First-principles data

[TASK] regular Si atom (as a self-trapping site) near the interface of amorphous HfO2 on amorphous SiO2, 2.9 Å into the amorphous SiO2 from interface 1, at a site bonded to 4 O (remark: one site in one model; shallow levels aren't counted): q for E_VBM ≤ EF ≤ E_CBM in a-HfO2 = 0.00 e